DFT results

Cu<sub>2</sub>InGaO<sub>4</sub> (P-3m1) by PBE+D3 => volume 12.6 Å³/atom
Mg<sub>5</sub>ZnO<sub>6</sub> (P2/m), +2.25% shear strain between [001] and [100] by r²SCAN => theoretical band gap 4.19 eV
AlB<sub>3</sub>N<sub>2</sub>P<sub>2</sub>, 2D sheet, +3% biaxial strain in its plane by HSE06 => theoretical band gap 3.05 eV
GeSb<sub>2</sub>S<sub>2</sub>Te<sub>2</sub>, 2D sheet, +1.6% biaxial strain in its plane by HSE06@PBE (remark: doubtful) => ionization potential 6.66 eV
WSiC2 (I-42d) by MACE-MPA-0 (machine-learned potential) => lowest optical phonon at the zone centre (negative if imaginary) 103.8 cm⁻¹
In2GaAlO6 (R3), +1% biaxial strain in the (11-20) plane by HSE06@PBE => theoretical smallest direct gap 3.788 eV
Al<sub>5</sub>PAs<sub>4</sub> (Cm) by GFN1-xTB (tight binding) (remark: without LO-TO splitting) => highest zone-center phonon 406 cm-1
LuTaO<sub>4</sub> (P-4m2) by LDA => hole mass (harmonic mean over directions) 1.526 m_e
Mn<sub>2</sub>ZnS<sub>3</sub> (C2/m), C2/m order by HSE03 (remark: not the ground state) => magnetic moment 1.67 μB/atom
Ag<sub>3</sub>Al<sub>5</sub> (P4/mmm), +1% biaxial strain in the (001) plane by WC => theoretical band gap 0.00 eV
Ge<sub>2</sub>SiN<sub>4</sub> (Cc), -1.2% biaxial strain in the (001) plane by PET-OMAD-S+D3(BJ) (machine-learned potential) => volume 10.4 Å³/atom
Nd<sub>3</sub>Mn<sub>9</sub>Si<sub>2</sub>Sb<sub>3</sub> (P-62m) by GGA-PBE => formation energy -0.08 eV/atom